DFT results

crystal; case; method; remark; ΔE_seg (bulk interstitial reference in RuAl, negative = segregation favored) [eV]
interstitial F at the Σ9 (221)[1-10] symmetric tilt grain boundary in CsCl-type RuAl; most stable interstitial site, one solute atom per 0.80 nm²; r²SCAN; not checked against measurements; -2.68